PBE0-D3(BJ)//ωB97X-D3(BJ) predicts that the reaction SnH₃I(g) + e⁻ → SnH₂I⁻(g) + H(g) (remark: not checked against measurements) has a thermochemical threshold at 0 K of 0.35 eV.

r2SCAN-D4//ωB97X-D3(BJ) gives the gas-phase dissociative electron attachment e⁻ + SiF3(OPh) → SiF2(OPh)⁻ + F (remark: not checked against measurements) a thermochemical threshold at 0 K of 4.64 eV.

r2SCAN-D4//ωB97X-D3(BJ) gives the gas-phase dissociative electron attachment e⁻ + Ta(OEt)5 → Ta(OEt)4 + OEt⁻ (remark: not checked against measurements) a thermochemical threshold at 0 K of 2.82 eV.

CCSD(T)//ωB97X-D3(BJ) gives electron-impact cracking of CClBr₃ gas to CClBr₂⁺ + Br + 2e⁻ a thermochemical threshold at 0 K of 10.16 eV.

PBE0-D3(BJ)//ωB97X-D3(BJ) predicts that the gas-phase DEA channel Ru(CO)₂(N₂) + e⁻ → Ru(CO)(N₂)⁻ + CO (remark: not checked against measurements) has a thermochemical threshold at 0 K of 0.57 eV.

B2GP-PLYP-D3(BJ)//ωB97X-D3(BJ) gives the gas-phase ion-pair formation e⁻ + V(NMe2) → V⁺ + NMe2⁻ + e⁻ (remark: not checked against measurements) a thermochemical threshold at 0 K of 9.02 eV.

CCSD(T)//ωB97X-D3(BJ) predicts that the gas-phase ion-pair formation e⁻ + SiMeF → SiF⁺ + CH3⁻ + e⁻ (remark: not checked against measurements) has a thermochemical threshold at 0 K of 10.51 eV.

B2GP-PLYP-D3(BJ)//ωB97X-D3(BJ) predicts that the gas-phase dissociative electron attachment e⁻ + Ta(SiH3)Cl4 → Ta(SiH3)Cl3⁻ + Cl (remark: not checked against measurements) has a thermochemical threshold at 0 K of 2.04 eV.

B2GP-PLYP-D3(BJ)//ωB97X-D3(BJ) predicts that the gas-phase dissociative ionization e⁻ + SiH(OEt)2 → Si(OEt)2 + H⁺ + 2 e⁻ (remark: not checked against measurements) has a thermochemical threshold at 0 K of 15.28 eV.

B2GP-PLYP-D3(BJ)//ωB97X-D3(BJ) predicts that the gas-phase dissociative ionization e⁻ + Si(NMe2)3(OEt) → Si(NMe2)3⁺ + OEt + 2 e⁻ (remark: not checked against measurements; a structure keeps a stray imaginary mode) has a thermochemical threshold at 0 K of 9.98 eV.

r2SCAN-D4//ωB97X-D3(BJ) gives the gas-phase dissociative ionization e⁻ + GeF2 → GeF + F⁺ + 2 e⁻ (remark: not checked against measurements) a thermochemical threshold at 0 K of 23.17 eV.

PBE0-D3(BJ)//ωB97X-D3(BJ) gives the reaction C₂F₃Br(g) + e⁻ → CFBrCF⁻(g) + F(g) (parent molecule: bromotrifluoroethylene) (remark: not checked against measurements) a thermochemical threshold at 0 K of 2.91 eV.

r2SCAN-D4//ωB97X-D3(BJ) predicts that the gas-phase dissociative ionization e⁻ + Si(CH2SiMe3)(OMe)3 → Si(OMe)3 + CH2SiMe3⁺ (rearranged) + 2 e⁻ (remark: not checked against measurements) has a thermochemical threshold at 0 K of 10.43 eV.

PBE0-D3(BJ)//ωB97X-D3(BJ) predicts that the gas-phase ion-pair formation e⁻ + SnF4(PH3) → SnF3(PH3)⁺ + F⁻ + e⁻ (remark: not checked against measurements) has a thermochemical threshold at 0 K of 8.98 eV.

r2SCAN-D4//ωB97X-D3(BJ) gives the gas-phase dissociative ionization e⁻ + InCl(OMe) → In(OMe) + Cl⁺ + 2 e⁻ (remark: not checked against measurements) a thermochemical threshold at 0 K of 15.26 eV.

PBE0-D3(BJ)//ωB97X-D3(BJ) gives the gas-phase dissociative electron attachment e⁻ + SiCl(NH3) → Si(NH3)⁻ (as loosely held pieces) + Cl (remark: not checked against measurements) a thermochemical threshold at 0 K of 3.70 eV.

PBE0-D3(BJ)//ωB97X-D3(BJ) gives the gas-phase reaction e + MgCl(NCO) → NCO⁺ + MgCl + 2e (remark: not checked against measurements) a thermochemical threshold at 0 K of 16.29 eV.

r2SCAN-D4//ωB97X-D3(BJ) gives the appearance of Cl⁺ from gaseous GaFCl under electron impact (co-products: GaF + 2 e⁻) (remark: not checked against measurements) a thermochemical threshold at 0 K of 15.11 eV.

r2SCAN-D4//ωB97X-D3(BJ) predicts that electron-impact cracking of BH(OH₂) gas to B(OH₂)⁺ + H + 2e⁻ (remark: not checked against measurements; a structure keeps a stray imaginary mode; the neutral has a lower form) has a thermochemical threshold at 0 K of 9.95 eV.

ωB97M-V//ωB97X-D3(BJ) gives the gas-phase dissociative ionization e⁻ + SiF2(OH) → SiF2 + OH⁺ + 2 e⁻ (remark: not checked against measurements) a thermochemical threshold at 0 K of 16.17 eV.

PBE0-D3(BJ)//ωB97X-D3(BJ) predicts that the gas-phase DEA channel AlH₃(NH₃) + e⁻ → AlH₂(NH₃)⁻ (as loosely bound fragments) + H (remark: not checked against measurements) has a thermochemical threshold at 0 K of 3.28 eV.

ωB97M-V//ωB97X-D3(BJ) gives the gas-phase dissociative electron attachment e⁻ + SbH2(OEt) → SbH(OEt)⁻ + H (remark: not checked against measurements) a thermochemical threshold at 0 K of 1.48 eV.

ωB97M-V//ωB97X-D3(BJ) predicts that the gas-phase dissociative electron attachment e⁻ + AlH(tBu) → AlH⁻ + tBu (remark: not checked against measurements) has a thermochemical threshold at 0 K of 1.22 eV.

B2GP-PLYP-D3(BJ)//ωB97X-D3(BJ) predicts that the gas-phase dissociative electron attachment e⁻ + BMe2(O2CH) → BMe(O2CH) + CH3⁻ (remark: not checked against measurements) has a thermochemical threshold at 0 K of 3.41 eV.